DFT results

AlY7 [#225] | r2SCAN | average Bader charge of Al: -2.26 e